At the DD-PBE0 on HSE06 geometries level, a substitutional B impurity at the Si site neighboring a H interstitial in β-silicon nitride (P6_3/m) (charge -1, spin 1/2, about C1 symmetry, nucleus: N with 3 Si at 1.73 to 1.76 Å, 2.46 Å from the atom with the most spin) (remark: this charge is never the stable one) shows a ¹⁴N isotropic hyperfine coupling constant of 4.62 MHz, a nitrogen-14 anisotropic hyperfine parameter (A∥ − a)/2 of 2.49 MHz, a ¹⁴N quadrupole coupling constant e²qQ/h of -2.33 MHz and a Voronoi atomic spin population ρ of 0.040 electrons.

At the DFT-HSE06 level, a substitutional N impurity at the O site neighboring a substitutional N impurity at the O site in bixbyite indium oxide (charge +3, spin 1/2, about C1 symmetry, nucleus: N with 1 N at 1.18 Å and 2 In at 2.34 to 2.45 Å, part of the defect, 1.18 Å from the atom with the most spin) shows a ¹⁴N isotropic hyperfine coupling constant of 7.16 MHz, a nitrogen-14 anisotropic hyperfine parameter (A∥ − a)/2 of 23.1 MHz, a ¹⁴N quadrupole coupling constant e²qQ/h of 5.08 MHz, a quadrupole asymmetry parameter of 0.05, a Voronoi atomic spin population ρ of 0.410 electrons and a site-projected net spin of s character (PAW sphere) of 0.007 electrons.

At the r2SCAN on HSE06 geometries level, a substitutional P impurity at the Si site in sinoite (disilicon dinitride oxide) (charge -2, spin 1/2, about C1 symmetry, nucleus: N with 2 Si at 1.72 Å and 1 P at 1.76 Å, 1.76 Å from the atom with the most spin) (remark: this charge is never the stable one; in a test radical the isotropic part was over 25% off the all-electron value) shows a ¹⁴N isotropic hyperfine coupling constant of 4.30 MHz and a nitrogen-14 anisotropic hyperfine parameter (A∥ − a)/2 of 2.75 MHz.

At the r2SCAN on HSE06 geometries level, a missing N atom in wurtzite aluminum nitride (charge +2, spin 1/2, about C3v symmetry, nucleus: N with 4 Al at 1.84 to 1.91 Å, 1.84 Å from the atom with the most spin, mean of 3 alike) (remark: in a test radical the isotropic part was over 25% off the all-electron value) shows a ¹⁴N isotropic hyperfine coupling constant of 6.10 MHz and a nitrogen-14 anisotropic hyperfine parameter (A∥ − a)/2 of 1.85 MHz.

At the PBEsol on HSE06 geometries level, a N self-interstitial in wurtzite gallium nitride (P6_3mc) (charge +1, spin 1, about Cs symmetry, nucleus: N with 4 Ga at 1.90 to 1.96 Å, 2.85 Å from the atom with the most spin, mean of 2 alike) shows a ¹⁴N isotropic hyperfine coupling constant of 3.62 MHz, a nitrogen-14 anisotropic hyperfine parameter (A∥ − a)/2 of 0.97 MHz and a Voronoi atomic spin population ρ of 0.036 electrons.

At the DD-PBE0 on HSE06 geometries level, a substitutional O impurity at the N site in h-boron nitride (P6_3/mmc) (at the measured lattice, charge 0, spin 1/2, about Cs symmetry, nucleus: N with 3 B at 1.42 to 1.47 Å, 1.47 Å from the atom with the most spin, mean of 2 alike) shows a ¹⁴N isotropic hyperfine coupling constant of 10.7 MHz, a nitrogen-14 anisotropic hyperfine parameter (A∥ − a)/2 of 1.06 MHz, a ¹⁴N quadrupole coupling constant e²qQ/h of -0.63 MHz and a Voronoi atomic spin population ρ of 0.026 electrons.

According to DD-PBE0 on HSE06 geometries, a substitutional Li impurity at the Zn site neighboring a substitutional N impurity at the O site in IGZO (InGaZnO4) (P2/m) (Ga and Zn ordered in rows, charge -1, spin 1/2, on the O site with 2 Ga and 2 Zn at a mean 2.03 Å, about Cs symmetry, nucleus: N with 2 Ga at 1.90 Å and 1 Zn at 1.96 Å, part of the defect and with the most spin) has a ¹⁴N isotropic hyperfine coupling constant of 33.2 MHz, a nitrogen-14 anisotropic hyperfine parameter (A∥ − a)/2 of 40.8 MHz, a ¹⁴N quadrupole coupling constant e²qQ/h of 4.36 MHz and a Voronoi atomic spin population ρ of 0.881 electrons.

At the DFT-HSE06 level, N on O's site next to a vacancy of O in HfZrO4 (Pc) (polar orthorhombic phase, Hf and Zr in alternate (001) planes, charge 0, spin 1/2, on the O site with 1 Hf and 2 Zr at a mean 2.11 Å and the O site with 2 Hf and 2 Zr at a mean 2.19 Å, about C1 symmetry, nucleus: N with 2 Zr at 2.07 to 2.23 Å and 2 Hf at 2.13 to 2.15 Å, part of the defect, 4.47 Å from the atom with the most spin) shows a ¹⁴N isotropic hyperfine coupling constant of 3.20 MHz, a nitrogen-14 anisotropic hyperfine parameter (A∥ − a)/2 of 1.79 MHz, a Voronoi atomic spin population ρ of 0.059 electrons, a site-projected net spin of s character (PAW sphere) of 0.001 electrons and a Np↑ − Np↓ in the atom's PAW sphere of 0.018 electrons.

According to DFT-HSE06, N on O's site in hexagonal La2O3 (P-3m1) (charge 0, spin 1/2, on the O site with 6 La at a mean 2.73 Å, about D3d symmetry, nucleus: N with 6 La at 2.76 to 2.77 Å and 6 O at 3.14 to 3.15 Å, part of the defect and with the most spin) has a ¹⁴N isotropic hyperfine coupling constant of 12.4 MHz, a nitrogen-14 anisotropic hyperfine parameter (A∥ − a)/2 of 35.6 MHz, a ¹⁴N quadrupole coupling constant e²qQ/h of 6.27 MHz, a quadrupole asymmetry parameter of 0.00, a Voronoi atomic spin population ρ of 0.899 electrons and a site-projected net spin of s character (PAW sphere) of 0.016 electrons.

At the PBEsol on HSE06 geometries level, a substitutional N impurity at the As site neighboring a missing Ga atom in ZB gallium arsenide (charge -1, spin 1, about Cs symmetry, nucleus: N with 3 Ga at 1.92 Å, part of the defect, 4.34 Å from the atom with the most spin) shows a ¹⁴N isotropic hyperfine coupling constant of 0.62 MHz, a nitrogen-14 anisotropic hyperfine parameter (A∥ − a)/2 of 1.01 MHz, a ¹⁴N quadrupole coupling constant e²qQ/h of -2.96 MHz and a Voronoi atomic spin population ρ of 0.048 electrons.